Computed values

* Re [P6$_3$/mmc], self-supporting film (orientation (0001), thickness 1.12 nm), 5-atomic-layer film with current flowing along [11$\bar{2}$0] at 300 K: r²SCAN (remark: not checked against measurements) G$_{ball}$/W 18.2 G₀/nm, ballistic conductance per unit cross-sectional area 1.27 ×10¹⁵ S/m², area-normalized ballistic conductance relative to bulk 1.14, conductivity normalised by its bulk value at the same constant τ 1.28